hydroxylated (-111)-oriented monoclinic ZrO2 surface with 4.5 × 10¹⁴ bridging OH/cm², band of the umbrella of CH3 bonded to Si (3 modes per cell) at the reacting site after the step O-H* + SiMe3(NMe2) → O-SiMe3* + HNMe2, simulation cell of 1.3 nm²; r2SCAN+rVV10 (remark: such values missed their lab check in r2SCAN+rVV10; the product may have lower forms); lowest harmonic normal-mode frequency within the band: 1262 cm-1; harmonic wave number of the uppermost mode in the band: 1276 cm-1; harmonic IR band position for out-of-plane polarization: 1274 cm-1; harmonic wavenumber for an electric field parallel to the surface: 1265 cm-1
bcc Ta(110) / L12 Al3Sc(111) junction, layers listed bottom to top, 23:6 commensurate supercell, up to 1.9% strain, close-packed directions misaligned by 9° between successive crystals; PBEsol (remark: the same calculation in r2SCAN missed its lab check; an idealized interface); W_adh, Al3Sc on Ta: 3.30 J m⁻²
Ru(CH2CHCHCH2)(CO)3 (g) + 11 N2O (g) = Ru (s) + 7 CO2 (g) + 3 H2 (g) + 11 N2 (g); ωB97M(2) with measured sublimation enthalpies (remark: the same calculation in ωB97M-V missed its lab check); reaction enthalpy at 298 K: -33.43 eV
Co (cobalt) (space group P63/mmc), random substitution of cobalt by phosphorus, 6.2 per 100 host sites, ferromagnetic initial configuration, static lattice, directionally averaged; PBEsol + Kubo-Greenwood (remark: not checked against measurements; functionals differ widely on it); spin-up residual resistivity (spin parallel to the initial moments): 65 μΩ·cm; ρ_0↓ (↓ = spin antiparallel to the starting moments): 140 μΩ·cm
HCl on the (101) surface of α-cristobalite SiO2 carrying 4.9 Cl atoms per nm², molecular adsorbate, areal density 0.61 nm⁻²; CCSD(T)-corrected RPA+rSE//r2SCAN+rVV10 (remark: not checked against measurements); ΔE_ads (negative means binding): -0.17 eV
Ni3Si (trinickel silicide) (space group Pm-3m), bound O–vacancy pair, with the vacancy on the Si site,, O in 4-fold Ni coordination; r2SCAN (remark: rough, from a coarse k-mesh); relaxation volume: 2.4 Å^3
sinoite (disilicon dinitride oxide), B_Si, charge +1, spin 1, about C1 symmetry, nucleus: Si with 1 O at 1.61 Å and 3 N at 1.69 to 1.80 Å, 4.28 Å from the atom with the most spin; HSE06; local spin population from Voronoi analysis: -0.003 electrons; net s-electron spin within the atom's projector augmented-wave sphere: -0.003 electrons; atomic p spin population ρ_p (PAW sphere): -0.008 electrons; d contribution to the site's PAW-sphere spin magnetisation: 0.003 electrons
W(110) with a terrace Cl density of 5.3 per nm², etch step *WOCl + *Cl → WOCl2(g) (the W is an adatom, and takes Cl from the terrace), cell area 1.13 nm²; transition-state theory on rev-vdW-DF2//r2SCAN+rVV10 (remark: not checked against measurements; the products lie above the transition state); log10 of the first-order rate constant k (s⁻¹) for crossing the barrier at 25 °C: -2.0; log10 of the first-order rate constant k (s⁻¹) for crossing the barrier at 250 °C: 4.6; log10 of the first-order rate constant k (s⁻¹) for crossing the barrier at 600 °C: 8.0
aqueous equilibrium [VO2F2]⁻ + HF + H2O ⇌ [VOF3(OH)(H2O)]⁻; PBE0-D3(BJ)/SMD//B3LYP-D4 with no outer waters (remark: not checked against measurements, and ωB97M-V/SMD's mean absolute error on binding constants is 8.1 log units); log_10 K (25 °C): -2.5
a-InGaZnO4 (cooling rate 3 K/ps), O atom (bonded to 2 In and 1 Zn at 1.89 to 2.04 Å), pristine, quenched model 1; r2SCAN with semicore states (remark: such values missed their lab check; a learned potential made the glass); C_Q(¹⁷O): 5.72 MHz
carbon in place of oxygen in a stack of (010)-oriented monoclinic HfO2 between (110)-oriented molybdenum electrodes with 5.6 additional oxygen atoms per square nanometer, in the m-HfO2 dielectric, 10.0 Å from the terminating plane of the electrode at interface 1, first shell of 3 Hf, density per area 9.4×10¹³ cm⁻²; r2SCAN (remark: one site in one model); defect charge q for the Fermi level at that of the electrode: -2 e; number of electrons transferred from the defect to the electrode (Bader): -0.75; Bader effective charge of the C atom (negative = electrons gained): -1.80 e; shortest bond length of the C atom, to Hf: 2 angstrom
diamond cubic Si (space group Fd-3m), Te on Si's site next to interstitial O, charge +2, C1 but nearly Cs symmetry, atom: the defect's O, with 2 Si as neighbours; r2SCAN; on-site force constant along the stiffest axis (all other atoms fixed): 62.6 eV/Å²; intermediate principal value of the onsite force-constant tensor Φ_ii (all other atoms clamped): 2.20 eV/Å²; on-site force constant along the softest direction (all other atoms fixed): 1.08 eV/Å²